Calculated properties

monoclinic Cu4Mg2SiGeSe7S (space group Pm)
functional: DFT-r2SCAN
formation energy: -0.64 eV per atom

monoclinic MgAlGaO4 (space group Cm)
functional: DFT-PBEsol
formation energy: -2.61 eV per atom

CrPt5 (space group P-62m)
functional: PET-OMat-S (machine-learned potential)
formation energy: -0.10 eV per atom

cristobalite-type GeO2 (space group P41212)
functional: DFT-PBEsol
formation energy: -1.70 eV per atom
measured: GeO2 (phase not stated): formation enthalpy = -580 kJ/mol (298 K)

trigonal Hf2NiCu3Ga2 (space group P3m1)
functional: DFT-r2SCAN
formation energy: -0.40 eV per atom

Al2Se5 (space group C2/m)
functional: DFT (LDA)
remark: doubtful: it includes the strain energy of another functional's geometry
formation energy: -0.56 eV per atom

monoclinic Mo2ReS5Te (space group Cm), 2D sheet, layer count 1
functional: HSE06+D3(BJ)
remark: doubtful: it includes the strain energy of another functional's geometry
formation energy: -0.59 eV per atom

CsKCdPbO4 (space group P2/m)
functional: BLYP
remark: doubtful: it includes the strain energy of another functional's geometry
formation energy: -1.10 eV per atom

Ca3Zn4 (space group Immm)
functional: DFT-HSE06
remark: doubtful: it includes the strain energy of another functional's geometry
formation energy: -0.20 eV per atom

trigonal La2YLu3O9 (space group P3m1)
functional: MACE-MPA-0 (machine-learned potential)
formation energy: -3.64 eV per atom

hexagonal TaWS2Te2 (space group P-6m2)
functional: HSE06+D3(BJ)
formation energy: -0.70 eV per atom

monoclinic Bi2Si2O7 (space group C2/m)
functional: DFT-PBEsol
formation energy: -2.14 eV per atom

hexagonal Gd3Ag3Si2Ge (space group P-62m)
functional: DFT-r2SCAN
formation energy: -0.61 eV per atom

Mn2SnS6 (space group C2/m)
functional: r2SCAN+rVV10
formation energy: -0.77 eV per atom

FeNi3Ga12 (space group Amm2)
functional: MACE-MPA-0 (machine-learned potential)
formation energy: -0.23 eV per atom

V4Cr2Mn3 (space group P-3m1)
functional: DFT-HSE06
remark: doubtful: it includes the strain energy of another functional's geometry
formation energy: 0.59 eV per atom

monoclinic LiAgSb2O4 (space group Pm)
functional: PBEsol+D3(BJ)
remark: doubtful: it includes the strain energy of another functional's geometry
formation energy: -1.22 eV per atom

tetragonal Mg2CdZnO4 (space group I-42m)
functional: vdW-DF2
remark: doubtful: it includes the strain energy of another functional's geometry
formation energy: -2.25 eV per atom

hexagonal Ni5Al (space group P-62m)
functional: DFT-HSE06
remark: doubtful: it includes the strain energy of another functional's geometry
formation energy: -0.25 eV per atom

Ag2CO3 (space group P21/m)
functional: DFT-r2SCAN
formation energy: -0.87 eV per atom
measured: formation enthalpy = -505.8 kJ/mol, or -0.8737 eV/atom (298 K)

monoclinic NbW2S4Te2 (space group Cm), 2D sheet, layer count 1
functional: DFT-HSE06
remark: doubtful: it includes the strain energy of another functional's geometry
formation energy: -0.71 eV per atom

monoclinic Al6P5As (space group C2)
functional: DFT-HSE06
formation energy: -0.72 eV per atom

trigonal Pt2PdTe6 (space group P-31m)
functional: rVV10
formation energy: -0.33 eV per atom

monoclinic Sn4Ge4SeSTe6 (space group Cm)
functional: SevenNet-l3i5 (machine-learned potential)
remark: doubtful: it includes the strain energy of another functional's geometry
formation energy: -0.19 eV per atom